DFT results

With rev-vdW-DF2 on r2SCAN+rVV10 geometries, we obtain for a free-standing h-BN monolayer with one N vacancy and one P atom on its surface (the relaxed defect's two sides differ, and one is called the upper) (remark: r2SCAN+rVV10 missed the one such barrier measured; partly strain, at r2SCAN+rVV10's lattice constant) a TS energy for crossing the sheet (free-atom reference) of -4.88 eV and an energy relative to an adatom on the pristine sheet (at the transition state for passing through) of -4.71 eV.
Calculations on a C atom (bonded to H, 2 C and Hf; one of 5 alike) of intact adsorbed HfCp(NMe2)3 on adsorbate-free Mo(110) (adsorbate coverage of 0.89 per nm²) with PBEsol ΔSCF on r2SCAN+rVV10 geometries (remark: its lab check passed, but had no case like this; the hole is probably overscreened in this small cell; a charge-transfer final state, so the main line may lie higher) yield a BE(C 1s) relative to the Fermi edge with single-line experimental calibration of 285.28 eV.
Calculations on H diffusion along the Σ3(112)[1-10] symmetric tilt GB in fcc Rh with DFT (PBEsol) (remark: the same calculation in r2SCAN missed its lab check) yield a diffusion barrier of interstitial H along [1-10] of 0.03 eV and a diffusion barrier of interstitial H along [11-1] of 0.74 eV.
With r2SCAN ΔSCF on r2SCAN+rVV10 geometries, we obtain for a surface Si atom (bonded to 3 Si, and to O of the adsorbate; 2.0 Å below the adsorbate-free surface's top heavy atom) beside reacted MoO2Cl2 (turned into Cl3MoO2 (with Cl from the slab, on Si)) on Cl/Si(100)-(2×1) (1 ML, one Cl per dimer atom) (adsorbate coverage of 0.85 per nm²) (remark: its lab check passed, but had no case like this; other products may be lower) a Si 2p3/2 core-electron binding energy (CEBE) from the adsorbate-free substrate's vacuum level on a scale anchored to one measured line of 105.75 eV, a Si 2p3/2 binding energy shift relative to the substrate peak of 0.83 eV, an initial-state contribution to the Si 2p3/2 core-level shift relative to the substrate peak of 0.57 eV and a final-state component of the Si 2p3/2 CLS (referenced to the substrate line) of 0.26 eV.
With LAK + Landauer transport, we obtain for interstitial C at the asymmetric 31° grain boundary (-5 -3 4)/(-3 2 1) in θ-CuAl2 (site ranked 13 of 95 from the most stable by a learned potential, 0.91 solute atoms per nm²) (remark: the same calculation in r2SCAN missed its lab check on pure metals' clean boundaries) a solute-induced increase in specific grain boundary resistance of 0.067 fΩ m², a resistance–area product (RA) of 1.10 fΩ m², a ⟨R⟩ for electrons impinging from the (-5 -3 4) grain of 51.3 %, a ⟨R⟩ for electrons impinging from the (-3 2 1) grain of 49.8 % and a Landauer conductance per unit area of 0.4592 ×10¹⁵ S/m².
With HISS, we obtain for Li_i in low quartz (SiO2) (total magnetization (μB): 1 for q = 0, 0 for q = -1) (remark: one charge is never the lowest (negative U); one vibration describes it poorly; such values missed their lab check) a mean number of phonons emitted (Huang–Rhys factor) on relaxing in charge state 0 from the charge -1 geometry of 35, a ħΩ (charge 0, 0/-1 configuration coordinate) of 60 meV, a mean number of phonons emitted (Huang–Rhys factor) on relaxing in charge state -1 from the charge 0 geometry of 66, a ħΩ (charge -1, 0/-1 configuration coordinate) of 39 meV and an emission bandwidth at 0 K for hole capture by a center of charge -1 of 0.59 eV.
Calculations on the reaction O-H* + Mo(PhEt)2 → O-Mo(PhEt)(PhEt·H)* (Mo(PhEt)2 = bis(ethylbenzene)molybdenum) at a full inhibitor layer of acetylacetone (enol) (bound by Hacac + OH* → C5H7O2* + H2O; 3.6 per nm²) on a-Al2O3 with an OH site density of 7.2 sites/nm² (lateral cell area: 1.11 nm²) with HSE06-D3(BJ)//r2SCAN+rVV10 (remark: not checked against measurements; a higher saddle may lie on the way; crowded by its periodic images; one patch of a glass that a learned potential made; the slab has a lower form) yield an activation barrier relative to the adsorbed state of 5.17 eV.
Calculations on a surface N atom (bonded to 2 Si, and to O of the adsorbate; 0.2 Å below the adsorbate-free surface's top heavy atom) beside reacted O3 (split into O (on Si) and O2 (on N and Si)) on adsorbate-free β-Si3N4(0001) (adsorbate coverage of 0.67 per nm²) with r2SCAN on r2SCAN+rVV10 geometries (remark: the surface is metastable, as it has a lower form; other products may be lower; less sure, as electrons probably drifted into a level that the hole pulls down) yield an atoms-in-molecules (AIM) charge on N with the core vacancy present and its charge counted of -1.05 e.
With r2SCAN-D4//PBE0-D3(BJ), we obtain for the gas-phase reaction SiH3(StBu) → SiH2 + tBuSH (remark: not checked against measurements) an enthalpy of reaction at 298 K of 296.3 kJ/mol.
Calculations on gaseous Ti(O)H2 (name: dihydridooxotitanium) with ωB97M-V//ωB97X-D3(BJ) yield a Ti 3d component of the MO hosting the attached electron after geometry relaxation of the anion of 77 %, a Ti 4s component of the MO hosting the attached electron after geometry relaxation of the anion of 17 % and an excess-electron orbital RMS radius (optimised anion) of 1.4 Å.
Calculations on Cl_i defect in amorphous Ga-Zn oxide, cation ratio Ga:Zn = 1:5 (EF = E_CBM, μ = ½E(Cl2)) with HISS (remark: a learned potential made the glass; not checked against measurements) yield a site-to-site variation (standard deviation) of ΔHf for the defect with charge -1 of 0.37 eV.
Calculations on Mn at the Σ9 (114)[1-10] symmetric tilt grain boundary in fcc Cu (one solute atom per 1.08 nm²) with RPBE (remark: only its sign in r2SCAN was checked against measurements) yield a change in Griffith work of interfacial separation per solute atom (Rice-Wang, negative if embrittling), solute kept at the site where cleavage finds it of 0.16 eV.
With hybrid DFT (HSE06), we obtain for an O vacancy occupied by a single H atom in amorphous In-Ga-Zn-O (In:Ga:Zn = 4:2:3) (mean over 3 sites with 1 In + 1 Ga + 1 Zn around the site) (remark: a learned potential made the glass; not checked against measurements) a vacancy-filling energy per H relative to H2 gas, with charge 0 empty and +1 filled and the Fermi energy at the conduction-band minimum (negative if favorable) of -0.35 eV.
Calculations on a Hf atom (bonded to 4 N, and to 2 O of the surface) of intact adsorbed Hf(NMe2)4 on hydroxyl-covered monoclinic HfO2(-111) with OH densities of 2.3 nm⁻² (terminal) and 2.3 nm⁻² (bridging) (adsorbate coverage of 0.76 per nm²) with r2SCAN on r2SCAN+rVV10 geometries (remark: at best metastable, as a reacted form is lower) yield a ground-state Bader charge of Hf of 2.47 e, an atoms-in-molecules (AIM) charge on Hf with the core vacancy present and its charge counted of 2.47 e and a ΔN_Bader of the adsorbate (core-hole state minus ground state, overestimates charge transfer) of 0.29.
With r2SCAN + a Boltzmann size-effect model, we obtain for YRh2Si2 (I4/mmm) (J ∥ [1-10] on (111), single crystal, Fuchs-Sondheimer-type diffuse surfaces with p = 0) (remark: not checked against measurements; its bulk resistivity comes from a calculation that missed its lab check) a 295 K resistivity of a 5 nm-thick film of 43.7 μΩ cm, a 295 K resistivity of a 10 nm-thick film of 34.6 μΩ cm and a 295 K resistivity of a 20 nm-thick film of 29.8 μΩ cm.
Calculations on Al(CH3)2ClF* dissociation to Al(CH3)2F* + Cl* on the RhAl(110) surface exposing both Al and Rh with r2SCAN+rVV10//rev-vdW-DF2 (remark: this method puts whole depositions too far uphill) yield an energy of reaction with all species adsorbed separately of -0.46 eV.